Simulation summary

molybdenum (Im-3m), substitutional V (Mo site) at the mixed-character 1/2⟨111⟩ dislocation with 71° between line and Burgers vector, b = 1/2⟨111⟩, line direction ⟨111⟩, slip plane (110), defect spacing of 8.1 Å along the line / GGA-PBEsol / shortest interatomic distance to V in the bulk crystal: 2.69 angstrom / Löwdin atomic charge on V (bulk): 0.31 e
SiC (P63mc), V on Si's site at the C core of the basal 30° Shockley partial, 4H polytype, Burgers vector 1/3⟨1-100⟩, line along ⟨11-20⟩, glide plane (0001), core structure: glide set, with its core atoms paired along the line, one defect per 12.3 Å of line / r²SCAN / distance between V and its closest neighboring atom at the core, charge 0: 2 angstrom / Loewdin partial charge of the vanadium atom at the dislocation core, for overall defect charge 0: 1.14 e / Hirshfeld magnetic moment of V at the dislocation core in charge state 0: 0.92 μ_B / distance of the lowest-energy site from the dislocation core centre, charge state 0: 1.5 angstrom / percentage excess in Voronoi volume, in the pristine core, at its preferred site in charge state 0: 11.6 %
aluminum (Fm-3m), V solute atom at an Al lattice site, coherent TB on (111), / r²SCAN / nearest-neighbour distance of V at the site closest to the fault plane: 2.782 angstrom / dNN(V) far from the fault: 2.775 angstrom / ΔV_rel at a site remote from the fault plane: -3.1 Å^3